DFT results

Within rVV10, ZrSnS2Te2 in P3m1 (+0.75% uniaxial strain along [11-20]) is found to have a density of states within about 0.2 eV of the Fermi level of 0.279 states/eV per atom, an energy relative to the unstrained cell of 0.327 meV/atom and a uniaxial stress, positive in tension of 0.432 GPa.
Ga2AlPSb2 in P3m1 (-2% biaxial strain in the (10-10) plane) was studied in WC, where its density of states within about 0.2 eV of the Fermi level equals 0.039 states/eV per atom.
Zr2MgIn in I4/mmm was studied in DFT (PBEsol), where its density of states within about 0.2 eV of the Fermi level equals 0.919 states/eV per atom, its mean Fermi velocity equals 3.852 10⁵ m/s, its shear modulus (Hill average) equals 37.40 GPa, its Young's modulus (Hill average) equals 98.30 GPa, its elastic constant C11 equals 130.1 GPa and its elastic constant C12 equals 62.27 GPa.
Within DFT-LDA, TiRh7 in Fm-3m is found to have a density of states within about 0.2 eV of the Fermi level of 0.834 states/eV per atom.
Rh3PtAl4 in Pmmm was studied in HSE06 hybrid DFT, where its density of states within about 0.2 eV of the Fermi level equals 0.214 states/eV per atom.
Fe2Si (diiron silicide) in P-3m1 (+1% biaxial strain in the (0001) plane, other dimensions held) was studied in DFT-LDA, where its density of states within about 0.2 eV of the Fermi level equals 0.688 states/eV per atom, its spin polarisation near the Fermi level equals 32.67 %, its largest spin moment on one atom equals 2.393 μB, its energy relative to the unstrained cell equals 4.114 meV/atom and its mean in-plane stress, positive in tension equals 6.378 GPa.
Cu4ZnSn in F-43m was studied in DFT-LDA, where its density of states within about 0.2 eV of the Fermi level equals 0.221 states/eV per atom.
Within r2SCAN+SOC, SrMgAu2Ga2 in P-3m1 is found to have a density of states within about 0.2 eV of the Fermi level of 0.331 states/eV per atom.